Simulation summary

Q: What does SOGGA give for monoclinic LaY₂Cu₃O₆ (C2/m, No. 12) (remark: doubtful: it includes the strain energy of another functional's geometry)?
A: The mixing enthalpy with respect to R3̄m YCuO₂ and R3̄m LaCuO₂ is 8.178 meV per atom.